DFT results

SrBa₃Sb₂O₉ (P1̄) | DFT-r2SCAN | mean Ba Bader volume 24.8 Å³ | mean Sr Bader volume 15.4 Å³ | mean Sb Bader volume 9.1 Å³ | mean O Bader volume 15.3 Å³
CuTmGe (P6₃/mmc) | DFT-r2SCAN | mean Tm Bader volume 15.4 Å³ | mean Cu Bader volume 16.2 Å³ | mean Ge Bader volume 23.1 Å³
Ru₃Ti₅ (P4/mmm) | DFT-r2SCAN | mean Ti Bader volume 11.3 Å³ | mean Ru Bader volume 20.9 Å³
Ti5AgSb3 (P63/mcm) | DFT-r2SCAN | mean Ti Bader volume 12.1 Å³ | mean Ag Bader volume 19.8 Å³ | mean Sb Bader volume 28.1 Å³
GaPtY (Pnma) | DFT-r2SCAN | mean Y Bader volume 14.9 Å³ | mean Pt Bader volume 27.2 Å³ | mean Ga Bader volume 16.2 Å³
Sr3InAs3 (Pnma) | r²SCAN+rVV10 | mean Sr Bader volume 20.5 Å³ | mean In Bader volume 22.8 Å³ | mean As Bader volume 40.1 Å³
Co₃Cs₂F₈ (C2/m) | r²SCAN+U | mean Cs Bader volume 36.5 Å³ | mean Co Bader volume 9.7 Å³ | mean F Bader volume 15.3 Å³
CuNi₃FeLa (P6̄m2) | DFT-r2SCAN | mean La Bader volume 20.0 Å³ | mean Fe Bader volume 12.6 Å³ | mean Ni Bader volume 14.2 Å³ | mean Cu Bader volume 12.8 Å³
Ru₂BaGe₂B (P4/mmm) | DFT-r2SCAN | mean Ba Bader volume 25.4 Å³ | mean Ru Bader volume 17.3 Å³ | mean Ge Bader volume 20.8 Å³ | mean B Bader volume 9.4 Å³
C₁₆H₁₂ClNOS (P1̄) | r²SCAN+rVV10 | mean C Bader volume 10.5 Å³ | mean H Bader volume 6.1 Å³ | mean O Bader volume 16.7 Å³ | mean N Bader volume 14.1 Å³ | mean S Bader volume 25.0 Å³ | mean Cl Bader volume 30.7 Å³
CrTlP₂S₇ (C2) | DFT-r2SCAN | mean Tl Bader volume 32.9 Å³ | mean Cr Bader volume 9.9 Å³ | mean P Bader volume 10.2 Å³ | mean S Bader volume 28.2 Å³
AuScGe (P6̄m2) | DFT-r2SCAN | mean Sc Bader volume 11.3 Å³ | mean Au Bader volume 24.9 Å³ | mean Ge Bader volume 19.6 Å³